1. SrLa2CuO5 (space group C2/m): r2SCAN density 6.26 g/cm³, energy relative to the most stable decomposition products 11 meV atom⁻¹, atomisation energy per atom 5.99 eV/atom
2. Cr2SnSe5 (space group C2/m): r2SCAN+rVV10 density 5.68 g/cm³, energy relative to the most stable decomposition products 10 meV atom⁻¹, atomisation energy per atom 3.74 eV/atom
3. Ba2TiO4 (space group I4/mmm): r2SCAN density 5.99 g/cm³, energy relative to the most stable decomposition products 15 meV atom⁻¹, atomisation energy per atom 6.15 eV/atom; vs expt.: Ba2TiO4 (P21/c): density 5.3 g/cm³ (pycnometric)
4. ZnGa2As2 (space group R3m): r2SCAN+rVV10 density 5.44 g/cm³, energy relative to the most stable decomposition products 67 meV atom⁻¹, atomisation energy per atom 3.06 eV/atom, electronic DOS g(EF) 0.12 per eV per atom
5. GeNbO (space group P21): r2SCAN density 7.06 g/cm³, energy relative to the most stable decomposition products 108 meV atom⁻¹, atomisation energy per atom 5.84 eV/atom, electronic DOS g(EF) 0.27 per eV per atom
6. Fe2PdSn (space group P3m1): r2SCAN density 8.91 g/cm³, energy relative to the most stable decomposition products 90 meV atom⁻¹, atomisation energy per atom 4.33 eV/atom, electronic DOS g(EF) 0.57 per eV per atom
7. LaMn2Au4 (space group I4/mmm): r2SCAN density 12.67 g/cm³, energy relative to the most stable decomposition products -19 meV atom⁻¹, atomisation energy per atom 4.05 eV/atom, electronic DOS g(EF) 0.56 per eV per atom
8. YMn3Ga2 (space group P6/mmm): r2SCAN density 6.17 g/cm³, energy relative to the most stable decomposition products 54 meV atom⁻¹, atomisation energy per atom 3.60 eV/atom, electronic DOS g(EF) 0.37 per eV per atom
9. Bi4As2S3 (space group P-3m1): r2SCAN+rVV10 density 7.57 g/cm³, energy relative to the most stable decomposition products 60 meV atom⁻¹, atomisation energy per atom 3.05 eV/atom
10. Y3CuAs2O2 (space group Pnma): r2SCAN+rVV10 density 5.79 g/cm³, energy relative to the most stable decomposition products 30 meV atom⁻¹, atomisation energy per atom 6.00 eV/atom, electronic DOS g(EF) 0.01 per eV per atom
11. MoMn3AlAs4 (space group P4/m): r2SCAN+rVV10 density 6.49 g/cm³, energy relative to the most stable decomposition products 155 meV atom⁻¹, atomisation energy per atom 3.90 eV/atom, electronic DOS g(EF) 0.36 per eV per atom
12. ZrGe3 (space group Cmcm): r2SCAN density 6.99 g/cm³, energy relative to the most stable decomposition products 99 meV atom⁻¹, atomisation energy per atom 4.70 eV/atom, electronic DOS g(EF) 0.24 per eV per atom
13. MoNi2Si2 (space group I4/mmm): r2SCAN density 7.49 g/cm³, energy relative to the most stable decomposition products 249 meV atom⁻¹, atomisation energy per atom 5.12 eV/atom, electronic DOS g(EF) 0.52 per eV per atom
14. CdMnGeO4 (space group P4122): r2SCAN+U+rVV10 density 6.09 g/cm³, energy relative to the most stable decomposition products 9 meV atom⁻¹
15. IrAsS3 (space group P63mc): r2SCAN+rVV10 density 6.58 g/cm³, energy relative to the most stable decomposition products 210 meV atom⁻¹, atomisation energy per atom 4.20 eV/atom
16. TiGe3 (space group P21/m): r2SCAN density 5.76 g/cm³, energy relative to the most stable decomposition products 76 meV atom⁻¹, atomisation energy per atom 4.34 eV/atom, electronic DOS g(EF) 0.18 per eV per atom
17. GeS (space group R-3m): r2SCAN+rVV10 density 4.10 g/cm³, energy relative to the most stable decomposition products 32 meV atom⁻¹, atomisation energy per atom 3.84 eV/atom; vs expt.: GeS (Pnma): cohesive energy 715 kJ/mol (heats of formation); GeS (amorphous): density 3.31 g/cm³ (freshly precipitated powder)
18. Fe3Sb2 (space group P21/m): r2SCAN+rVV10 density 8.06 g/cm³, energy relative to the most stable decomposition products 57 meV atom⁻¹, atomisation energy per atom 4.02 eV/atom, electronic DOS g(EF) 0.53 per eV per atom
19. W5AuBi (space group P3m1): r2SCAN density 16.66 g/cm³, energy relative to the most stable decomposition products 50 meV atom⁻¹, atomisation energy per atom 6.46 eV/atom, electronic DOS g(EF) 0.43 per eV per atom
20. CuZrS2 (space group P3m1): r2SCAN density 5.02 g/cm³, energy relative to the most stable decomposition products 163 meV atom⁻¹, atomisation energy per atom 5.06 eV/atom, electronic DOS g(EF) 0.57 per eV per atom
21. InNb3O6 (space group Immm): r2SCAN density 6.46 g/cm³, energy relative to the most stable decomposition products 127 meV atom⁻¹, atomisation energy per atom 6.26 eV/atom, electronic DOS g(EF) 0.22 per eV per atom
22. LiCo2Rh (space group P4/mmm): r2SCAN density 7.91 g/cm³, energy relative to the most stable decomposition products 168 meV atom⁻¹, atomisation energy per atom 4.04 eV/atom, electronic DOS g(EF) 0.74 per eV per atom
23. TiMo2Mn2Ru4Zn2Sb (space group I4/mmm): r2SCAN density 9.69 g/cm³, atomisation energy per atom 4.58 eV/atom, electronic DOS g(EF) 0.486 per eV per atom
24. ScTi3O6 (space group C2/m): r2SCAN+U density 4.11 g/cm³, energy relative to the most stable decomposition products 18 meV atom⁻¹
25. Ba5Zr2P3 (space group Pc): r2SCAN density 3.91 g/cm³, energy relative to the most stable decomposition products 65 meV atom⁻¹, atomisation energy per atom 4.09 eV/atom, electronic DOS g(EF) 0.37 per eV per atom
26. YInTiO5 (space group Pnma): r2SCAN density 5.36 g/cm³, energy relative to the most stable decomposition products 73 meV atom⁻¹, atomisation energy per atom 6.19 eV/atom
27. InS (space group P63/mmc): r2SCAN+rVV10 density 4.61 g/cm³, atomisation energy per atom 3.55 eV/atom; vs expt.: InS (Pnnm): density 5.18 g/cm³
28. KSr5Ti4V2N12 (space group P4mm): r2SCAN density 4.55 g/cm³, energy relative to the most stable decomposition products 30 meV atom⁻¹, atomisation energy per atom 5.41 eV/atom, electronic DOS g(EF) 0.08 per eV per atom
29. Cu4SnO4 (space group P42/nmc): r2SCAN+rVV10 density 4.57 g/cm³, energy relative to the most stable decomposition products 373 meV atom⁻¹, atomisation energy per atom 4.12 eV/atom
30. MnGeS3 (space group C2/c): r2SCAN+rVV10 density 3.66 g/cm³, energy relative to the most stable decomposition products 58 meV atom⁻¹, atomisation energy per atom 3.99 eV/atom
31. CrB-type YGe: r2SCAN density 5.90 g/cm³, atomisation energy per atom 4.98 eV/atom, electronic DOS g(EF) 0.444 per eV per atom
32. La3NiO4 (space group P-3m1): r2SCAN density 6.76 g/cm³, energy relative to the most stable decomposition products 33 meV atom⁻¹, atomisation energy per atom 6.56 eV/atom, electronic DOS g(EF) 0.11 per eV per atom